Calculated properties

Task: estimate the harmonic transition-state theory on rev-vdW-DF2 result for the reaction Ru(cymene)(tmm)* → Ru(cyclo[C(CH(CH3)2)CHCHC(CH2)CHCH])(tmm)* + H* on Ru(0001) precovered with 5.0 O per nm² (1.59 nm² cell, cymene: p-cymene, tmm: trimethylenemethane) (remark: this method missed its lab check on clean surfaces' barriers; may be too fast, as any rise to the separated fragments isn't counted).
Answer: log10 of the forward rate constant in s⁻¹ (200 °C) 9.5, log10 of the forward rate constant in s⁻¹ (300 °C) 10.1 and log10 of the forward rate constant in s⁻¹ (400 °C) 10.6

Q: What does harmonic transition-state theory on r²SCAN+rVV10//rev-vdW-DF2 give for HCOOH* dissociation to COOH* and H* on Ir(211) with 1.6 preadsorbed methylcyclopentadienyl groups per nm² (surface cell area 1.82 nm²) (remark: the same calculation in rev-vdW-DF2 missed its lab check on clean surfaces' barriers)?
A: The log10 of the forward rate constant in s⁻¹ (200 °C) is 12.0, the log10 of the forward rate constant in s⁻¹ (300 °C) is 12.1, the log10 of the forward rate constant in s⁻¹ (400 °C) is 12.2 and the log10 of the backward rate constant in s⁻¹ (300 °C, per site at unit coverages) is 1.2.

Task: estimate the harmonic transition-state theory on optB88-vdW//rev-vdW-DF2 result for the surface reaction CH$_{2}$C(O)CHC(CH$_{2}$)O_ads → CH$_{2}$C(O)CHC(CH)O_ads + H_ads on single-crystal Rh(100) (remark: the same calculation in rev-vdW-DF2 missed its lab check on barriers).
Answer: log10 of the forward rate constant in s⁻¹ (200 °C) 5.4, log10 of the forward rate constant in s⁻¹ (300 °C) 6.8, log10 of the forward rate constant in s⁻¹ (400 °C) 7.8 and log10 of the backward rate constant in s⁻¹ (300 °C, per site at unit coverages) 8.0

Q: What does harmonic transition-state theory on optB88-vdW//rev-vdW-DF2 give for the reaction Al(dmap)I2* → AlI2* + dmap* on Al-terminated NiAl(100) (dmap: 1-dimethylamino-2-propoxide) (remark: the same calculation in rev-vdW-DF2 missed its lab check on barriers; close to its periodic image, so may depend on the cell's size)?
A: The log10 of the forward rate constant in s⁻¹ (200 °C) is 6.0, the log10 of the forward rate constant in s⁻¹ (300 °C) is 7.3, the log10 of the forward rate constant in s⁻¹ (400 °C) is 8.2 and the log10 of the reaction probability per collision from the gas (300 °C) is 0.0.

Q: What does harmonic transition-state theory on optB88-vdW//rev-vdW-DF2 give for CHNC(CH$_{3}$)NC* dissociation into CH$_{3}$C(N)NC* and CH* on the Al/Ru-terminated RuAl(110) surface (remark: the same calculation in rev-vdW-DF2 missed its lab check on barriers)?
A: The log10 of the forward rate constant in s⁻¹ (200 °C) is 1.8, the log10 of the forward rate constant in s⁻¹ (300 °C) is 3.8, the log10 of the forward rate constant in s⁻¹ (400 °C) is 5.3 and the log10 of the backward rate constant in s⁻¹ (300 °C, per site at unit coverages) is 0.6.

Q: What does harmonic transition-state theory on r²SCAN+rVV10//rev-vdW-DF2 give for the dissociation of adsorbed HCOOH into adsorbed CHOH and O on CO-precovered Mo(110) (7.1 CO per nm²) (surface cell area 1.12 nm²) (remark: the same calculation in rev-vdW-DF2 missed its lab check on clean surfaces' barriers; the barrier may be far too high, as the top wasn't joined to the reactant; no saddle, as the path falls straight to the products)?
A: The log10 of the forward rate constant in s⁻¹ (200 °C) is 8.5, the log10 of the forward rate constant in s⁻¹ (300 °C) is 9.3, the log10 of the forward rate constant in s⁻¹ (400 °C) is 9.9 and the log10 of the backward rate constant in s⁻¹ (300 °C, per site at unit coverages) is -2.0.

Q: What does harmonic transition-state theory on RPBE//rev-vdW-DF2 give for the reaction CHNC* → CH* + CN* on Co/Si-terminated CoSi2(110)?
A: The log10 of the forward rate constant in s⁻¹ (200 °C) is 2.6, the log10 of the forward rate constant in s⁻¹ (300 °C) is 4.6, the log10 of the forward rate constant in s⁻¹ (400 °C) is 5.9 and the log10 of the backward rate constant in s⁻¹ (300 °C, per site at unit coverages) is 2.8.

Q: What does harmonic transition-state theory on r²SCAN+rVV10//rev-vdW-DF2 give for the SiH$_{3}$CH$_{3}$* → SiH$_{2}$CH$_{3}$* + H* step on Si-terminated t-MoSi$_{2}$(112) at a CH$_{3}$ precoverage of 6.5 nm⁻² (surface cell area 1.24 nm²) (remark: the same calculation in rev-vdW-DF2 missed its lab check on clean surfaces' barriers; the surface itself rearranges; the layer rearranges into a lower form than its reference; the layer has a lower arrangement that the search missed; the barrier may be far too high, as the path may not begin at the reactant's lowest pose; counts from the reactant's rearranged layer; the top may be too high, as its layer is in a higher form than the reactant's; may include a further rebuilding of the surface; the barrier may be far too high, as the top wasn't joined to the reactant; no saddle, as the path falls straight to the products)?
A: The log10 of the forward rate constant in s⁻¹ (200 °C) is 3.2, the log10 of the forward rate constant in s⁻¹ (300 °C) is 4.5 and the log10 of the forward rate constant in s⁻¹ (400 °C) is 5.3.

Task: estimate the harmonic transition-state theory on optB88-vdW//rev-vdW-DF2 result for the reaction Zr(N(CH3)2)2* → Zr(CH3NCH2)(N(CH3)2)* + H* on Al-terminated D023-ZrAl3(110) (remark: the same calculation in rev-vdW-DF2 missed its lab check on barriers; the barrier may be too low, as DFT didn't follow the whole path).
Answer: log10 of the forward rate constant in s⁻¹ (200 °C) 7.8, log10 of the forward rate constant in s⁻¹ (300 °C) 8.7, log10 of the forward rate constant in s⁻¹ (400 °C) 9.3 and log10 of the backward rate constant in s⁻¹ (300 °C, per site at unit coverages) 8.8

Q: What does harmonic transition-state theory on r²SCAN+rVV10//rev-vdW-DF2 give for the reaction CH3CCH2* → CH2CCH2* + H* on Al/Cu-terminated η2-CuAl(001) (axes b < c < a) (remark: the same calculation in rev-vdW-DF2 missed its lab check on barriers)?
A: The log10 of the forward rate constant in s⁻¹ (200 °C) is 5.6, the log10 of the forward rate constant in s⁻¹ (300 °C) is 6.8, the log10 of the forward rate constant in s⁻¹ (400 °C) is 7.6 and the log10 of the backward rate constant in s⁻¹ (300 °C, per site at unit coverages) is 4.0.

Q: What does harmonic transition-state theory on rev-vdW-DF2 give for the NiSi(010) surface step SiICH₂CHCH₂(ad) → SiCH₂CHCH₂(ad) + I(ad) (Ni/Si-terminated, cell edges b < a < c) (remark: this method missed its lab check on barriers)?
A: The log10 of the forward rate constant in s⁻¹ (200 °C) is 11.0, the log10 of the forward rate constant in s⁻¹ (300 °C) is 11.2, the log10 of the forward rate constant in s⁻¹ (400 °C) is 11.4 and the log10 of the backward rate constant in s⁻¹ (300 °C, per site at unit coverages) is 10.6.

Task: estimate the harmonic transition-state theory on r²SCAN+rVV10//rev-vdW-DF2 result for the reaction HfCp2(NH)* + H* → HfCp(NH)* + CpH* on Hf/N-terminated HfN(100) (remark: the same calculation in rev-vdW-DF2 missed its lab check on barriers; an adsorbate's ring lies on the surface, and has nearly left its metal; the saddle is only one stage's, and another may be higher; the barrier may be far too high, as the path may not begin at the reactant's lowest pose; DFT didn't follow the whole path).
Answer: log10 of the forward rate constant in s⁻¹ (200 °C, per site at unit coverages) -10.4, log10 of the forward rate constant in s⁻¹ (300 °C, per site at unit coverages) -6.4 and log10 of the forward rate constant in s⁻¹ (400 °C, per site at unit coverages) -3.5